DFT-r2SCAN gives a neutral Te antisite on the Sb site (site 2 of 3) in ScSb3Se2Te4 (space group Cm, no. 8) (supercell of 30 atoms) (remark: doubtful: the moment doesn't fit the electron count, so bands are partly filled on this k-mesh) a calculated largest energy gap near the Fermi level of 0.237 eV and a calculated energy gap between occupied and unoccupied states of 0.000 eV.
DFT-PBEsol gives the (110) surface of ZrTiN2 (space group P4/mmm) (8.8 Å film) an E_vac − E_F of 2.42 eV.
DFT-r2SCAN predicts that Hf4ZrTi2IrSi8 (space group Pm, no. 6) has a density of electronic states g(E) within roughly 0.4 eV on either side of the Fermi level of 0.401 states/eV per atom and an enthalpy of mixing ΔH_mix from the Pm end members Hf4Ti3IrSi8 and Hf4Zr3IrSi8 of -0.611 meV/atom.
DFT-PBEsol gives a neutral missing Cd atom (site 6 of 6) in Cd6SSe5 (space group P3m1, no. 156) (36-atom supercell, referenced to the pure elements) a formation energy of 3.36 eV.
DFT-r2SCAN predicts that Pt3Bi2S2 (space group I2_13, no. 199) has a density of electronic states g(E) within roughly 0.4 eV on either side of the Fermi level of 0.228 states/eV per atom.
DFT-r2SCAN gives a neutral Ti vacancy (3-fold site) in Ti3Ta3Al2C4 (space group P-3m1) (48-atom cell, from the pure elements) (remark: doubtful) a formation energy of 5.20 eV.
MACE-MPA-0 (machine-learned potential) gives P at the C position (next to 6 Ta) in TaNbCN (space group P3m1, no. 156) (1 of 8 replaced) a substitution energy of 1.44 eV.
DFT-r2SCAN predicts that a neutral Hf antisite on the Ti site in Pb2HfTiO6 (space group Pmm2, no. 25) (40-atom supercell, referenced to the pure elements) has a formation energy of -0.95 eV.
DFT-r2SCAN predicts that the (11-20) surface of Ga3Al2P5 (space group R3m) (3.9 Å film) (remark: doubtful: it includes the strain energy of another functional's geometry) has a specific surface energy of 0.76 J m-2.
PET-OMAD-S (machine-learned potential) predicts that the (100) facet of ordered In0.8Al0.2P (space group I-4, no. 82) (4.6 Å thin film) has a specific surface energy of 1.04 J m-2.
mBJ gives KRb3Ni2O4 (space group Amm2, no. 38) a largest local spin magnetic moment μ_spin of 1.466 μB.
DFT-PBE predicts that the (010) facet of Ga2AlAs2Sb (space group Cm, no. 8) (4.2 Å thin film) has an EA of 3.73 eV.
DFT-r2SCAN gives KRb3Na4Te4 (space group P-43m) (remark: doubtful) a m_h* (harmonic average over directions) of 7.421 m_0.
DFT-PBEsol predicts that a (10-10) film of TaN (roughly 8 Å in thickness, outermost Ta sites occupied by W) has a density of electronic states g(E) within roughly 0.2 eV on either side of the Fermi level of 0.732 states/eV per atom.
vdW-DF-C09 gives a sheet of Sn3GeS4Se4 (space group P3m1, no. 156) (thickness of 2 layers) (remark: doubtful) an EA of 5.86 eV.
DFT-PBE gives the (11-20) surface of CdMnS2 (space group R3m) (4.1 Å film) (remark: not the ground state) a largest local spin magnetic moment μ_spin of 4.269 μB.
DFT-PBE gives a neutral missing Mg atom (site 1 of 2) in Mg2TiGeO6 (space group R3, no. 146) (supercell of 40 atoms) a M_tot per cell of 2 μB and a largest local spin magnetic moment μ_spin of 0.248 μB.
DFT (LDA) predicts that the (010) surface of Cd2ZnSTe2 (space group Imm2) (8.6 Å film) has a mean nearest-neighbour distance of 2.539 angstrom, a slab thickness between the outermost nuclei of 7.193 angstrom and a minimum nearest-neighbour distance of 2.343 angstrom.
DFT (LDA) predicts that the (10-10) facet of NaLi2H3 (space group P-3m1, no. 164) (10.5 Å thin film) has an EA of 1.09 eV.
DFT-r2SCAN predicts that InScO3 (space group P3m1, no. 156) has a unit-cell edge length a of 3.383 angstrom, a c lattice constant of 5.963 angstrom, a crystal density of 5.836 g/cm^3, a mean nearest-neighbour distance of 2.120 angstrom and a minimum nearest-neighbour distance of 2.001 angstrom.
DFT-PBEsol gives Al at the Si position in MgSiN2 (space group P3m1, no. 156) (1 of 9 replaced) a unit-cell edge length a of 3.086 angstrom, a c lattice constant of 5.296 angstrom, a mean dopant–nearest-neighbour distance of 1.786 angstrom and a ΔV/V (per-atom volumes) of 0.459 %.
mBJ gives ZrGeSi2N4O2 (space group P1, no. 1) a m_h* (harmonic average over directions) of 1.880 m_0.
DFT-PBEsol predicts that HfTa2O6 (space group I4/mmm, no. 139) has a density of electronic states g(E) within roughly 0.2 eV on either side of the Fermi level of 0.964 states/eV per atom.
DFT-r2SCAN predicts that Pb substituting for Ga (9-fold site) in Ti5Ga4 (space group P63/mcm) (1 in 16) has a substitution energy of 0.71 eV.